| formula | case | theory | remark | closest bonding distance of adsorbate Mg to surface O [Å] | largest change in Mg-C bond length on adsorption [Å] | largest C-C bond length change, adsorbed minus free molecule [Å] |
|---|---|---|---|---|---|---|
| MgCp2 adsorbed on hydroxylated wurtzite ZnO(10-10), with 3.0 terminal OH, 3.0 bridging OH and 3.0 H2O per nm² | intact molecule, surface coverage 0.75 nm^-2 | r²SCAN+rVV10 | partly dissociated, with a bond stretched by over 18%; the gap nearly closes, so it's sensitive to the cell and method; a bond of the surface opens | 1.95 | 1.074 | -0.016 |